Computed values

With r2SCAN50, we obtain for ordered Rb2Zr0.5Ti0.5Sb2 (I222, #23) (remark: doubtful: it includes the strain energy of another functional's geometry) an energy of mixing from Rb2TiSb2 and Rb2ZrSb2 in the Ibam structure of 3.940 meV/atom.